| formula | symmetry | case | functional | remark | result | measured |
|---|---|---|---|---|---|---|
| WFeGe | F$\bar{4}$3m, no. 216 | - | TASK | - | calculated TASK lowest direct band gap minus fundamental band gap 0.83 eV | - |
| Mg$_6$Pd$_5$HfBr$_{36}$ | P321, no. 150 | Li atom occupying a Mg lattice site | the study of a defect (r2SCAN+rVV10, against HSE06's band edges, with one trapped carrier's self-interaction removed) | - | formation energy of the dopant with the Fermi level at midgap 0.85 eV | - |
| SiPoO$_4$(100) | I4$_1$/amd, no. 141 | - | DFT (r2SCAN) | - | ionization potential (IP) 7.62 eV | - |
| brownmillerite dicalcium ferrite | - | - | DFT (r2SCAN) | - | D$_{calc}$ 4.07 g/cm³; atomization energy per atom 5.50 eV atom⁻¹ | density 4 g/cm³ |
| ZnO (zinc oxide) | P6$_3$, no. 173 | - | hybrid DFT (HSE06) | - | magnetic moment 0.00 Bohr magnetons per atom | ZnO (P63mc): saturation moment per atom 0.0045 μB (298 K, defect-induced magnetism, 480 nm thick film, maximum versus thickness; bulk is diamagnetic, SQUID magnetometry) |
| Ti$_3$Ni$_2$Si | Fd$\bar{3}$m, no. 227 | - | DFT (PBEsol) | - | E$_f$ -0.62 eV atom⁻¹ | - |
| MnO(SO$_4$) | C2/c, no. 15 | - | r2SCAN+U+rVV10 | - | V/N 10.9 Å³/atom | - |
| Hf$_2$N$_2$Po | P4$_2$/nmc, no. 137 | temperature: 300 | Boltzmann equation in PET-MAD, on a structure that the potential relaxed and DFT didn't | - | off-diagonal share of the lattice thermal conductivity at 300 K in an MLIP-based BTE calculation 1.65 %; relative contribution of four-phonon processes to the scattering of heat-carrying modes at 300 K, from the Boltzmann transport equation with a machine-learned potential 5.1 %; phonon mean free path at which the normalized cumulative κ$_L$ reaches 0.5 (BTE with an MLFF, T = 300 K) 48.5 nm; κ$_L$ along a at 300 K (MLIP, BTE) 14.54 W/mK; lattice contribution to the thermal conductivity along b at 300 K (Boltzmann transport, ML interatomic potential) 14.54 W/mK; c-axis lattice thermal conductivity at 300 K from the Boltzmann transport equation with a machine-learned potential 4.01 W/mK | - |
| LaIr$_5$ | P6/mmm, no. 191 | - | DFT (r2SCAN) | - | current spin polarization P (majority minus minority) 0.00 %; smallest unscreened plasma frequency for any polarisation direction 4.59 eV; ω$_p$ (maximum over directions) 6.15 eV; ρ$_{0λ}$ 7.8 10⁻¹⁶ Ω m²; minimum ρλ over the transport axes 5.7 10⁻¹⁶ Ω m²; highest ρλ among the transport axes 9.5 10⁻¹⁶ Ω m² | - |
| PrBr2Cl | P21/m | - | hybrid DFT (HSE06) | 4f levels left out | calculated bandgap energy 4.67 eV | - |
| BaSi$_2$O$_5$ (barium disilicate) | Pnma, no. 62 | H interstitial defect | the study of a defect (r2SCAN, against HSE06's band edges) | - | ΔH$_f$ of the defect at E$_F$ = E$_{VBM}$ + E$_g$/2 in its most favorable growth limit 1.07 eV | - |
| KSc$_4$B$_6$O$_2$ | P$\bar{3}$m1, no. 164 | - | DFT (r2SCAN) | - | E$_f$ -1.49 eV atom⁻¹ | - |